Computed values

RPBE gives the (211) face of orthorhombic Ga2Ba5 (Ibam) (remark: on (211), next to Ba and Ga, at a higher saddle than the lowest, with the bond at 2.03 Å) a N2 dissociation TS energy (RPBE) of 0.13 eV.
RPBE predicts that the (101) surface of UNi2Zn3 (Imm2) (remark: on the Zn side of (101), nearest to U and Zn, at a higher saddle than the lowest, with the bond at 1.19 Å) has a N2 dissociation TS energy (RPBE) of 1.19 eV.
RPBE predicts that the (10-10) face of hexagonal CoRe3 (P6_3/mmc) (remark: on (10−10), nearest to Re, at a higher saddle than the lowest, with the bond at 1.16 Å) has a N2 dissociation TS energy (RPBE) of 0.51 eV.